Simulation summary

r²SCAN run on Co17Ni12 in I-43m finished: maximum local magnetic moment = 2.04 μB, magnetisation μ0M = 1.48 T, magnitude of the spin polarisation of the Fermi-level density of states = 72 %, magnetic energy difference ΔE = E_other − EFM (lowest-energy other order) = 32 meV per magnetic atom
r2SCAN+rVV10 run on Gd₂Sb in I4/mmm finished: maximum local magnetic moment = 7.62 μB, magnetisation μ0M = 2.17 T, magnitude of the spin polarisation of the Fermi-level density of states = 9 %, magnetic energy difference ΔE = E_other − EFM (lowest-energy other order) = 65 meV per magnetic atom